Calculations on Ce:HfO2 in the non-polar Pbcn phase, 6.25% Ce on cation sites (clamped to the polar phase's (111) plane at +2% biaxial strain, in its own lowest orientation, one quasi-random Hf30Ce2O64 cell) with r2SCAN+rVV10 (remark: not checked against measurements) yield a pseudocubic short-axis length of 5.032 Å, a median of the three pseudocubic lattice parameters of 5.212 Å and a longest pseudocubic axis of 5.530 Å.
Calculations on Ni-doped antipolar orthorhombic Pbca Hf0.5Zr0.5O2 with 9.38% Ni on the cation sites and 4.69% charge-compensating O vacancies on the O sites (stress-free, one quasi-random Zr15Hf14Ni3O61 cell) with DFT-LDA (remark: not checked against measurements; an electronic state is unsure) yield a pseudocubic short-axis length of 4.972 Å, a median of the three pseudocubic lattice parameters of 5.025 Å and a longest pseudocubic axis of 5.139 Å.
Calculations on (Sc, F)-codoped Pbcn HfO2 with 12.5% of the cations replaced by Sc and 6.25% of the anions by F (stress-free, one quasi-random Hf28Sc4O60F4 cell) with r2SCAN+rVV10 (remark: not checked against measurements) yield a pseudocubic short-axis length of 4.899 Å, a median of the three pseudocubic lattice parameters of 5.212 Å and a longest pseudocubic axis of 5.712 Å.
Calculations on monoclinic (P21/c) ZrO2 with La on 6.25% of the cation sites and F on 3.12% of the anion sites (stress-free, one quasi-random Zr30La2O62F2 cell) with r2SCAN+rVV10 (remark: not checked against measurements) yield a pseudocubic short-axis length of 5.175 Å, a median of the three pseudocubic lattice parameters of 5.269 Å and a longest pseudocubic axis of 5.317 Å.
Calculations on Al/Ce co-doped Hf0.5Zr0.5O2 (12.5/6.25 cat.%, antipolar o-phase, Pbca) with 3.12% of its O sites vacant for charge balance (stress-free, one quasi-random Hf13Zr13Al4Ce2O62 cell) with DFT-LDA (remark: not checked against measurements) yield a pseudocubic short-axis length of 4.971 Å, a median of the three pseudocubic lattice parameters of 5.005 Å and a longest pseudocubic axis of 5.148 Å.
Calculations on Ca-substituted m-phase ZrO2 (P21/c) with a Ca cation fraction of 3.12% and a compensating O-vacancy fraction of 1.56% (clamped to the polar phase's (111) plane at +2% biaxial strain, in its own lowest orientation, one quasi-random Zr31CaO63 cell) with r2SCAN+rVV10 (remark: not checked against measurements) yield a pseudocubic short-axis length of 4.984 Å, a median of the three pseudocubic lattice parameters of 5.143 Å and a longest pseudocubic axis of 5.347 Å.
Calculations on cobalt-doped tetragonal Hf0.5Zr0.5O2 (space group P42/nmc) with Co on 9.38% of its cation sites and compensating vacancies on 4.69% of its O sites (stress-free, one quasi-random Zr15Hf14Co3O61 cell) with GGA-PBEsol (remark: not checked against measurements) yield a pseudocubic short-axis length of 5.054 Å, a median of the three pseudocubic lattice parameters of 5.066 Å and a longest pseudocubic axis of 5.146 Å.
Calculations on tetragonal P42/nmc Hf0.5Zr0.5O2 co-doped with Ga on 3.12% of cation sites and F on 1.56% of anion sites (stress-free, one quasi-random Zr16Hf15GaO63F cell) with GGA-PBEsol (remark: not checked against measurements) yield a pseudocubic short-axis length of 5.057 Å, a median of the three pseudocubic lattice parameters of 5.057 Å and a longest pseudocubic axis of 5.183 Å.